compound	symmetry	case	theory	remark	result
tetragonal GaBaSbF	P4/nmm, tetragonal	-	DFT-r2SCAN	-	ΔEf -1.91 eV/atom
cubic LaK2O6At	Fm-3m, cubic	-	DFT-HSE06	-	calculated energy gap 2.66 eV
orthorhombic WTi3O8 (tungsten titanium oxide)	Immm, orthorhombic	(0 1 0)-oriented surface, film thickness 9.8 Å	HSE12s	-	max. atomic spin moment ms 0.644 μ_B
tetragonal RhLaAsO (1 0 0) surface	P4/nmm, tetragonal	film thickness 4.1 Å	DFT-HSE06	-	calculated energy gap 0.00 eV
tetragonal Nb5Cu intermetallic	P4/mmm, tetragonal	-	DFT-PBEsol	-	DOS within ~0.2 eV of EF 0.974 states/eV per atom
Cd5Se4Te	I-4	(100) surface, 9.7 Å film	HSE03	-	valence band maximum below the vacuum level 5.88 eV
RbCu2I3	Pnma	Tl substituting for Rb, 1 in 8	DD-RSH-CAM+SOC	-	calculated maximum bandgap in the neighbourhood of the Fermi energy 4.310 eV; calculated energy gap between occupied and unoccupied states 4.310 eV
triclinic Al2Ga2Te5Se	P1, triclinic	-	PET-OMat-S (machine-learned potential)	-	ΔEf -0.44 eV/atom
tetragonal Mg2CdZnO4 (magnesium cadmium zinc oxide)	P-4m2, tetragonal	neutral vacant zinc site (Va_Zn), 32-site supercell	TM	-	total spin magnetic moment of the cell 2 μ_B; max. atomic spin moment ms 0.384 μ_B
Zr6NO	R-3	neutral N vacancy, 32-atom cell, from the pure elements	r2SCAN+rVV10	-	defect formation enthalpy ΔHf 4.26 eV
tetragonal Au4Al intermetallic	I4/m, tetragonal	(1 1 0)-oriented surface, film thickness 10.2 Å	DFT-r2SCAN	-	specific surface energy 0.67 J/m2
MgPtIn intermetallic	-	(110)-oriented slab, roughly 11 angstroms thick	TM	-	electron work function 4.05 eV
Sn7ZnO8	Amm2	-	optB88-vdW	-	calculated maximum bandgap in the neighbourhood of the Fermi energy 0.815 eV; calculated energy gap between occupied and unoccupied states 0.815 eV
MoNi2 intermetallic	-	(001)-oriented slab, t_film ≈ 8 Å, surface ∥ parent {0001}_hex	GAM	-	electron work function 4.73 eV
tetragonal RhAl3 intermetallic	P42/mnm, tetragonal	neutral vacant aluminum site (Va_Al) (8-fold site), 32-site supercell, μ_Rh at the Rh-rich limit	DFT-r2SCAN	-	defect formation enthalpy ΔHf 0.95 eV
MgCd4SeTe4	Cm	(010) surface, 4.5 Å film	DFT (LDA)	doubtful: it includes the strain energy of another functional's geometry	specific surface energy 0.38 J/m2
Zr4NiP	P4/mcc	-	PBEsol+DMFT	-	maximum long-time d-shell magnetic moment in the paramagnetic phase 0.050 μ_B; largest instantaneous d-shell magnetic moment 1.055 μ_B; ratio of the quasiparticle effective mass to the band mass 1.025
orthorhombic LiFeO3 (lithium iron oxide)	Pnna, orthorhombic	(1 0 0)-oriented surface, film thickness 4.8 Å	DFT-r2SCAN	not the ground state	electron affinity χ 6.37 eV
Ag2HgGeTe4	I-42m	-	PET-OMAD-S+D3(BJ) (machine-learned potential)	-	ΔEf 0.05 eV/atom
tetragonal Ti6RuCu5 intermetallic	P4mm, tetragonal	neutral vacant titanium site (Va_Ti) (site 6 of 6), 48-site supercell	DFT-r2SCAN	-	DOS within ~0.4 eV of EF 0.677 states/eV per atom
tetragonal Mo2RuCu intermetallic	P4mm, tetragonal	substitutional lead impurity at the molybdenum site (Pb_Mo) (next to 2 Cu, 8 Mo and 4 Ru), on 1 of 16 sublattice sites	DFT-PBEsol	-	unit cell dimension a 3.170 Å; c 5.639 Å; mean dopant-site bond length (CN = 14) 2.917 Å; volumetric strain based on volume per atom 1.463 %
monoclinic MoNiB2 (molybdenum nickel boride)	P21/m, monoclinic	neutral vacant nickel site (Va_Ni), relative to the pure elements, supercell of 32 atoms	DFT-r2SCAN	-	defect formation enthalpy ΔHf 1.53 eV
TaCo8	I4/mmm	(101) surface, 9.6 Å film	DFT-HSE06	-	electron work function 4.17 eV
In5AlAs2P4	P1	-	DFT-HSE06	-	mixing enthalpy with respect to R3 In5AlAs6 and R3 In5AlP6 2.426 meV atom⁻¹
PdAu4Ag4	I4/mmm	-	vdW-DF3-opt1	-	DOS within ~0.4 eV of EF 0.256 states/eV per atom
hexagonal YAgAl intermetallic	P-6m2, hexagonal	(11-20)-oriented surface, film thickness 11.4 Å	HSE12s	doubtful: it includes the strain energy of another functional's geometry	specific surface energy 1.28 J/m2
rhombohedral BaPd2Au intermetallic	R-3m, rhombohedral	-	r2SCAN+SOC	-	DOS within ~0.2 eV of EF 0.339 states/eV per atom; average electron speed at the Fermi level 8.219 10⁵ m/s
triclinic V2Ni13 intermetallic	P-1, triclinic	-	PET-OMat-S (machine-learned potential)	-	Hill shear modulus 87.59 GPa; modulus of elasticity (Hill average) 229.4 GPa; isotropic Poisson ratio (VRH) 0.309; vL (polycrystal) 6.028 km s⁻¹; transverse elastic wave velocity in the polycrystal 3.167 km s⁻¹; Debye temperature from elastic constants 474.6 K
double perovskite Mn2CrSbO6	-	neutral vacant oxygen site (Va_O) (site 2 of 3), 40-site supercell	DFT-PBEsol	not the ground state	total spin magnetic moment of the cell 52 μ_B; max. atomic spin moment ms 4.199 μ_B
ZrSn3Se8	P-1	Cr substituting for Sn (site 1 of 2), 1 in 6	DFT-r2SCAN	doubtful: the moment doesn't fit the electron count, so bands are partly filled on this k-mesh	calculated energy gap between occupied and unoccupied states 0.000 eV
monoclinic indium niobate (0 1 0) surface	P2/c, monoclinic	film thickness 17.4 Å	MACE-MPA-0 (machine-learned potential)	-	specific surface energy 0.74 J/m2
Cd3S2Te	Imm2	(100) surface, 4.3 Å film	DFT-PBEsol	-	specific surface energy 0.29 J/m2